Computed values

- Ta solute at the Σ5 (210)[001] STGB in bcc W, solute coverage 1.11 atoms/nm²: RPBE (remark: the same calculation in r2SCAN missed its lab check) segregation energy from its most stable site in bulk W (negative if bound) (most stable site) -0.30 eV